Crystal; Symmetry; Theory; Principal component of the electric field gradient at the potassium site [×10²¹ V/m²]; EFG asymmetry (K); K quadrupolar coupling constant CQ (absolute value) [MHz]; Highest pure quadrupole resonance frequency of potassium [MHz]; Principal component of the electric field gradient at the protactinium site [×10²¹ V/m²]; Principal component of the electric field gradient at the tantalum site [×10²¹ V/m²]
K4PaTa3O12; Im-3m; r²SCAN; 1.38; 0.00; 2.01; 1.00; 0.00; -26.3